DFT results

Formula  Case  Method  Force pulling the departing fragment back (at 120.43 fs) [eV/Å]  Force pulling the departing fragment back (at 147.43 fs) [eV/Å]  Force pulling the departing fragment back (at 183.43 fs) [eV/Å]  Force pulling the departing fragment back (at 234.12 fs) [eV/Å]  Force pulling the departing fragment back (at 297.11 fs) [eV/Å]  Force pulling the departing fragment back (at 360.11 fs) [eV/Å]
monoclinic HfO2(-111), initially bare, with O replaced by S at 6.9 per nm²  recoil ejection of HfS from the surface, kick along the outward normal to the group HfS as a whole with ligands that it shared with its neighbours, which has 4 Hf-S and 1 S-Hf bonds to the surface and whose Hf lies 1.21 Å below the highest atom, 1.31 nm² cell at 0 K, one trajectory after a recoil of 16.34 eV, the departing fragment being the kicked atoms with any ligands that hung on them, less any that have broken away  r²SCAN molecular dynamics  4.14  1.95  1.84  0.37  0.69  -0.21